First-principles data

Formula, Symmetry, Theory, Co quadrupolar coupling constant CQ (absolute value) [MHz], Highest ν_NQR(Co) [MHz], EFG tensor eigenvalue Vzz for O [×10²¹ V/m²], Quadrupole asymmetry parameter for oxygen, O quadrupolar coupling constant CQ (absolute value) [MHz], Highest ν_NQR(O) [MHz]
Ba₆Co₂ON₆, R3̄, r2SCAN, 24.7, 5.06, -0.22, 0.72, 0.134, 0.037